Computed values

compound	case	method	isotropic ¹¹B hyperfine coupling a [MHz]	axial ¹¹B hyperfine coupling b (A∥ = a + 2b) [MHz]	quadrupole coupling eQVzz/h of ¹¹B [MHz]	net spin on the atom (in its Voronoi cell) [electrons]
h-boron nitride	Mg(B), at the measured lattice, charge 0, spin 1/2, about C1 symmetry, nucleus: B with 3 N at 1.43 to 1.45 Å, 1.43 Å from the atom with the most spin	PBEsol on HSE06 geometries	-6.12	3.97	3.35	0.010